DFT results

P4/mbm Ta$_3$B$_2$(100)/P4$_2$/mnm TiO$_2$(110) junction
functional: r2SCAN+rVV10
remark: this method failed a lab check: work of separation
W$_{sep}$: 2.74 J/m^2